Computed values

GW (G₀W₀@HSE06) gives Pt substituting for Ni in Mg2NiO4 (space group Imma) (1 in 4) a calculated widest gap near the Fermi level of 2.780 eV and a calculated gap between filled and empty levels of 2.780 eV.